Crystal  System  Theory  Remark  Kinetic energy of the reflected Ar [eV]  Share of its energy that the reflected Ar keeps [%]  Kinetic energy of the HCl (loose before the impact) ejected from the front (the lower of its 2 distinct values) [eV]  Kinetic energy of the HCl (loose before the impact) ejected from the front (the higher of its 2 distinct values) [eV]  Rotational and vibrational kinetic energy of the HCl (loose before the impact) ejected from the front (as it comes clear, the lower of its 2 distinct values) [eV]  Rotational and vibrational kinetic energy of the HCl (loose before the impact) ejected from the front (as it comes clear, the higher of its 2 distinct values) [eV]
α-quartz (SiO₂) (0001) with 9.7 geminal silanols per nm² and 2.8 per nm² of added HCl  one impact of a neutral 25 eV Ar atom, incident along the normal, on a line that passes 1.88 Å from Cl 2.1 Å above the top and 0.48 Å from H 0.6 Å above the top, slab at 0 K  r²SCAN molecular dynamics  not checked against measurements; the total energy wasn't well conserved; one trajectory, not a mean  0.79  3.2  0.43  1.52  0.05  0.35